Computed values

* gaseous SnMe2(tBu)⁻, singlet, anion of: (tert-butyl)dimethyltin: ωB97X-D3(BJ) zero-point energy 5.178 eV
* gaseous Ru(C6H6)⁺, doublet, cation of: (benzene)ruthenium: ωB97X-D3(BJ) zero-point energy 2.840 eV
* gaseous SnI⁺, singlet, cation of: tin monoiodide: ωB97X-D3(BJ) zero-point energy 0.017 eV, harmonic wavenumber 267 cm-1
* gaseous NiCl2(py)⁺, doublet, cation of: dichloro(pyridine)nickel: ωB97X-D3(BJ) (remark: a ground state's spin is unsure) zero-point energy 2.572 eV